Simulation summary

* 4H-SiC(0001) with 1 ML OH (one per top Si), reaction O-H* + TiCl4 → O-TiCl3* + HCl (first ligand exchange), slab area 0.98 nm² per cell: RPBE//r2SCAN+rVV10 (remark: not checked against measurements; on the hexagonally stacked one of this polytype's two terraces) binding energy of the reactant to the surface (negative if bound) 0.23 eV, E(separated products) − E(separated reactants) 0.88 eV, reaction energy from separated reactants to separated products at the most favorable site found 0.62 eV, reaction energy from isolated reactants to adsorbed products (before desorption) 0.87 eV, desorption energy of the gas-phase product 0.01 eV
* Mo2C [Pbcn, #60], Hf diffusing by the vacancy mechanism, on the Mo site, paired with a V_Mo, axes a < c < b: optB86b-vdW on r2SCAN geometries (remark: the same calculation in r2SCAN missed its lab check) activation energy for diffusion with a frozen-in vacancy concentration 2.58 eV
* amorphous Ga2O3, O atom (bonded to 3 Ga; 3.00 Å from the defect) at interstitial H (charge +1; as a hydroxyl; nearest metals Ga at 2.4 Å, Ga at 2.4 Å, Ga at 2.8 Å, Ga at 3.0 Å and Ga at 3.3 Å): LAK on r2SCAN geometries (remark: such values missed their lab check; a learned potential made the glass) ¹⁷O NMR quadrupolar coupling parameter C_Q 5.84 MHz
* a single Zr adatom on monolayer MoTe2: r2SCAN+rVV10 (remark: this method missed its lab check on metal adatoms) atomic adsorption energy with respect to the isolated atom (negative means binding) -2.239 eV
* amorphous HfO2 between Ti3AlC(001) electrodes, O atom (bonded to 4 Hf at 2.02 to 2.56 Å; 3.6 Å from the defect's centre; 3.3 Å into the amorphous HfO2 from the electrode's outer plane) at an O vacancy (3.8 Å into the amorphous HfO2 from the electrode's outer plane) in a stack: LAK ΔSCF on r2SCAN geometries (remark: atoms' shifts narrowly missed their lab check; one small model of the interface; the stack's own moments are left out; the shift's zero is unsure by a few tenths of an eV) O 1s binding energy shift with respect to the average in defect-free amorphous HfO2 at 3–5.5 Å from the metal -0.15 eV
* amorphous mixed oxide of indium, gallium and zinc in the atomic proportions 2:1:3, Zn atom (bonded to 4 O; 3.57 Å from the defect) at an O vacancy holding one H (charge +1; as H on metal; the missing O was bonded to 1 In, 1 Ga and 2 Zn; nearest metals Zn at 1.8 Å, Zn at 1.9 Å, In at 2.2 Å, Ga at 2.3 Å and Zn at 3.4 Å): r2SCAN meta-GGA (remark: such values missed their lab check; a learned potential made the glass) ⁶⁷Zn quadrupole coupling constant (C_Q) -20.0 MHz, asymmetry parameter of the nuclear quadrupole interaction 0.69
* Al [Fm-3m, #225], brittle cleavage on a (111) plane containing an interstitial oxygen layer, O coverage 3.63 atoms nm⁻² or 1 per 4 primitive 1×1 cells of the plane, no net cell charge, cut through a 2.30 Å interlayer gap, O embedded in the bulk before separation: r2SCAN meta-GGA (remark: estimated from the stress that remains) length increase ΔL perpendicular to the sheet 0.28 angstrom
* bare Ir(111) substrate, ordered monolayer of the carboxylic acid C7HF5O2 (R-COOH → RCOO* + ½ H2, R = pentafluorophenyl), packing density 2.62 molecules/nm², 1 per supercell: rev-vdW-DF2 number of adsorbate–surface bonds averaged over the molecules 2 per molecule, mean O_ads–Ir_surf bond length 2.10 angstrom
* single Cd atom on suspended single-layer 1T-ZrS2 with one V_S in the top face, deposited from above, final relaxed position: r2SCAN+rVV10 QB(Cd) 0.17 e, shortest Cd–Zr distance d_min 3.19 angstrom
* c-Si, C–Al defect pair (C_i–Al_Si), total magnetization (μB): 1 for q = 0, 0 for q = -1, metastable minimum for q = 0: HISS (remark: such values missed their lab check) vertical emission energy for radiative capture of an electron by the defect in charge state 0 0.42 eV, vertical photoionisation energy for electron release from charge state -1 0.68 eV, vertical PL energy, valence band hole captured by the defect at q = -1 0.74 eV, vertical hole photoionization energy of the defect in charge state 0 1.01 eV
* N2H4* → 2 NH2* on (CH3)3CN-precovered Mo(110) (2.9 (CH3)3CN/nm²), cell cross-section 1.75 nm^2: rev-vdW-DF2 (remark: this method missed its lab check on clean surfaces' barriers; the clean surface's cell may differ in width) ΔΔE_TS (covered − clean, each vs. gas phase) 0.64 eV
* sapphire (Al2O3), S atom occupying an O lattice site (S_O), charge +1, spin 1/2, about C2 symmetry, nucleus: O with 4 Al at 1.83 to 1.98 Å, 2.91 Å from the atom with the most spin, mean of 2 alike: r2SCAN on HSE06 geometries (remark: this charge is never the stable one) ∫(ρ↑ − ρ↓) dV over the atom's Voronoi cell 0.013 electrons
* ZnF2(110), reaction Zn* + 2 F* + 2 N2H4(g) → Zn vacancy + ZnF2(N2H4)2(g) at a top Zn atom (originally bonded to 5 F), 1.65 nm² cell: ωB97M-V//r2SCAN+rVV10 (remark: not checked against measurements) overall ΔE per removed atom 1.74 eV
* zinc-blende Si0.5Ge0.5, O–O defect pair (O_i–O_i), an ordered alloy, charge 0, Cs symmetry, local vibrational mode: the 7th highest of 7, in a phonon gap: r2SCAN meta-GGA (remark: its lab check passed, but had no case like this) harmonic vibrational frequency 266 cm-1, ω_harm (¹⁸O substituted for ¹⁶O at both defect O atoms) 261 cm-1
* monoclinic HfO2(010) sandwiched between TiN(001) electrodes with an excess of 7.5 O atoms/nm², O atom (bonded to 3 Hf at 2.06 to 2.17 Å; 2.7 Å from the defect's centre; 4.7 Å into the monoclinic HfO2(010) from the electrode's outer plane) at Ti on Hf's site (2.9 Å into the monoclinic HfO2(010) from the electrode's outer plane) in a stack: LAK ΔSCF on r2SCAN geometries (remark: atoms' shifts narrowly missed their lab check; one small model of the interface) O 1s BE shift vs. the same atom without the defect -0.26 eV
* amorphous mixed oxide of indium, gallium and zinc in the atomic proportions 1:3:2, O atom (neighbours Ga at 1.87 Å (which has 4 O), Ga at 1.89 Å (4 O), Zn at 2.10 Å (4 O); 2.52 Å from the defect) at an O vacancy with one H 3.9 Å away (charge -1; as H on metal; the missing O was bonded to 2 Ga and 1 Zn; the metals nearest to the vacant site are Zn at 1.2 Å, Ga at 1.8 Å, Ga at 2.2 Å, Zn at 3.1 Å and Zn at 3.6 Å): r2SCAN meta-GGA (remark: not checked against measurements; a learned potential made the glass; metals trap two of the electrons, and in HSE06 such forms are almost never as stable as charge +1; includes a lasting rearrangement of the glass; without the cell's charged background, about 0.2 eV higher per unit of positive charge; with the core hole its sign may differ) O 1s binding energy shift without final-state effects, relative to the O average in the defect-free film 0.16 eV, initial-state O 1s core-level binding energy shift relative to the same atom in the defect-free structure 0.96 eV
* single interstitial Mn atom in a-Al2O3, q = +3 e, Fermi level in mid-gap, arithmetic mean over the global-minimum sites of the cells: PBEsol on r2SCAN geometries (remark: not checked against measurements; a learned potential made the glass; the glass settled further in some cells) dissolution energy relative to bulk Mn 1.82 eV, incorporation energy relative to an isolated Mn atom -2.73 eV
* rutile GeO2 [P42/mnm], As on Ge's site next to interstitial H, charge +1, spin 1/2, about C1 symmetry, nucleus: O with 2 Ge at 1.87 to 1.92 Å and 1 As at 1.95 Å, 1.95 Å from the atom with the most spin: HSE06 hybrid DFT (remark: this charge is never the stable one) ¹⁷O isotropic hyperfine coupling constant -113 MHz, axial component of the ¹⁷O hyperfine tensor, (A∥ − A_iso)/2 -20.2 MHz, CQ(¹⁷O) 8.68 MHz, nuclear quadrupole coupling asymmetry η 0.09, ∫(ρ↑ − ρ↓) dV over the atom's Voronoi cell 0.122 electrons, PAW-sphere s spin population of the atom 0.013 electrons
* freestanding (010)-oriented ZrO2 thin film 6 cation layers thick, cut from the ferroelectric orthorhombic Pca2_1 phase, c-polar, 2×1, unterminated surfaces, Ge for Zr at 1 per 54 Å² cell, dopants sited in the second cation layer: r2SCAN+rVV10 (remark: this method missed its lab check) Ge segregation energy from the middle of the slab, negative values favourable -0.349 eV per Ge
* α-SiO2(0001) (quartz) with 9.7 geminal Si–OH groups per nm², C atom (in C4H12N, which has no bond to the surface; bonded to 2 H, N and C; one of 2 alike) of reacted HNEt2 (turned into C4H12N (with H from the slab, with no bond to the surface)), adsorbed at an areal density of 0.70/nm²: r2SCAN+rVV10 (remark: other products may be lower) interatomic distance between bonded C and H atoms 1.09 angstrom, interatomic distance between bonded C and N atoms 1.48 angstrom, internuclear distance of the carbon-carbon bond 1.51 angstrom, height along the surface normal, measured from the adsorbate-free slab's topmost heavy atom 2.7 angstrom
* amorphous In2O3, O atom (neighbours In at 2.06 Å (which has 5 O), In at 2.07 Å (5 O), In at 2.07 Å (6 O); 2.51 Å from the defect) at an O vacancy (charge 0; the missing O was bonded to 4 In; nearest metals In at 1.9 Å, In at 2.0 Å, In at 2.4 Å, In at 2.5 Å and In at 3.6 Å), 1 eV broadening, energy scale calibrated to ZnO's measured peak: r2SCAN with half a core hole (remark: not checked against measurements; a learned potential made the glass; it may ionize in a larger cell) O K-edge XAS peak cross-section (1st of 2 peaks) 0.85 Mb, O K-edge absorption cross section at the 2nd of 2 peaks 0.93 Mb
* gaseous Hf(EtCp), name: (ethylcyclopentadienyl)hafnium: CCSD(T)//ωB97X-D3(BJ) (remark: not checked against measurements; a ground state's spin is unsure; spin-contaminated) E(neutral) − E(anion) at the anion's equilibrium geometry 0.37 eV
* cubic Sc2O3, N interstitial (N_i), in the lowest-energy configuration along its migration path: r2SCAN meta-GGA (remark: a rival form or path lies close; not checked against measurements) V_rel (q = +3, EF = VBM) 12.9 Å3, relaxation volume in charge state +3 with the Fermi level at the conduction band minimum 16.9 Å3
* the reaction Ru(chd)(CO)3* → Ru(CO)3* + chd* on Ru(10-15) precovered with 5.9 O per nm², 1.69 nm² cell, chd: 1,3-cyclohexadiene: r2SCAN+rVV10//rev-vdW-DF2 (remark: the same calculation in rev-vdW-DF2 missed its lab check on clean surfaces' barriers; a ligand is bound by another atom than usual; the layer rearranges into a higher form than its reference, and a lower one may exist; an adsorbed state may be short-lived; the barrier may be far too high, as the path may not begin at the reactant's lowest pose; the search may have missed a lower arrangement of the layer; DFT didn't follow the whole path) barrier height from the adsorbed reactant to the transition state 1.68 eV
* bare monoclinic ZrO2(-111), Si atom (bonded to 4 H, and to O of the surface) of intact adsorbed SiH4, coverage 0.75 per nm²: r2SCAN ΔSCF on r2SCAN+rVV10 geometries (remark: not checked against measurements; at best metastable, as a reacted form is lower) silicon 2p3/2 core-electron binding energy shift (ΔCEBE) from Si bonded to 4 H in gaseous SiH4 -1.54 eV, initial-state contribution to the Si 2p3/2 core-level shift relative to Si bonded to 4 H in gas-phase SiH4 0.41 eV, final-state contribution to the Si 2p3/2 core-level shift relative to Si bonded to 4 H in gas-phase SiH4 -1.95 eV
* As_Al defect near the Al2O3/In0.5Ga0.5As(001) interface with cation termination, 5.8 Å into the amorphous Al2O3 from interface 1, the upper cation-terminated (001) face of In0.5Ga0.5As against Al2O3, at a site bonded to 5 O: TASK (remark: one site in one model; includes a wider rearrangement of the stack; not converged with the cell's size; the same calculation in HSE06 missed its lab check) defect effective U parameter centered on charge state +1 -2.58 eV
* indium gallium oxide (amorphous, 1 In per 1 Ga), Ga atom (bonded to 4 O; 3.87 Å from the defect) at interstitial H (charge -1; as H on metal; nearest metals Ga at 1.8 Å, In at 1.9 Å, In at 3.0 Å, In at 3.6 Å and In at 3.7 Å): r2SCAN meta-GGA (remark: not checked against measurements; a learned potential made the glass; usually not the lowest form at this charge; includes a lasting rearrangement of the glass; without the cell's charged background, about 0.2 eV higher per unit of positive charge; with the core hole its sign may differ) Ga 1s binding energy shift without final-state effects, relative to the Ga average in the defect-free film -0.24 eV, initial-state Ga 1s core-level binding energy shift relative to the same atom in the defect-free structure -0.09 eV
* interstitial O near the interface of SiO2 on 4H-SiC(11-20), 0.0 Å into the amorphous SiO2 from interface 1, bonded to 3 Si at charge +2, bonded to 2 Si at charge -2, Fermi level at the VBM of 4H-SiC, against O2 molecules: HSE06 hybrid DFT (remark: one site in one model; includes a wider rearrangement of the stack; the defect moves or rebonds away from this site; its depth differs with its charge; not checked against measurements) E_f (q = +2) -2.93 eV, E_f (q = +1) -1.58 eV
* reaction Ni(iPr-amd)2* + H* → Ni(iPr-amd)* + HiPr-amd* on Al-terminated Ni2Al3(10-11), HiPr-amd: N,N'-diisopropylacetamidine, iPr-amd: N,N'-diisopropylacetamidinate: optB88-vdW//rev-vdW-DF2 (remark: this method puts whole depositions too far uphill) ΔE_rxn (species adsorbed separately) -0.56 eV
* chlorinated monoclinic HfO2(-111) with 2.3 terminal and 6.9 bridging Cl per nm², recoil ejection of O from the surface, outward normal impulse on the oxygen atom, bound to the surface via 3 hafnium neighbors and recessed 2.20 Å from the highest atom, 1.31 nm² simulation cell at 0 K: r2SCAN molecular dynamics (remark: not checked against measurements; it passes close to another atom) recoil energy threshold 10.9 eV, threshold recoil energy normalized to the frozen-atom removal energy 1.18
* H3O⁺-assisted hydrolysis of Si(OH)3–CH3 (a cluster mimicking low-k organosilica) at the Si–C bond in water, 1 M etchant, +2 explicit H2O, dissociative route: LC-ωPBE-D3(BJ)/SMD//B3LYP-D4 (remark: this method missed its lab check; probably too high, as the hydronium must stay beside the bond) G(reactant complex) − G(separated reactants) at 25 °C 26.2 kJ mol⁻¹, Gibbs energy of the first transition state relative to the separated reactants (Si-C breaks and H transfer, 25 °C) 165.7 kJ/mol, Gibbs energy of the first intermediate relative to the separated reactants (with the bond broken and nothing in its place, 25 °C) 133.8 kJ/mol, ΔG(INT2) vs. separated reactants (bond broken, site left vacant, 25 °C) 144.8 kJ mol⁻¹, Gibbs free energy of the third transition state (Si–O bond formation with 2 H transfers) relative to the separated reactants at 25 °C 156.3 kJ mol⁻¹, ΔG(separated reactants → product complex) at 25 °C -50.2 kJ mol⁻¹
* wurtzite BeO [P63mc, #186], vacancy–F defect pair (Va_O–F_O), in the lowest-energy configuration along its migration path: HSE06 hybrid DFT (remark: a rival form or path lies close; not checked against measurements) V_rel (q = +1, EF = VBM) 0.2 Å3, relaxation volume in charge state +1 with the Fermi level at the conduction band minimum 8.2 Å3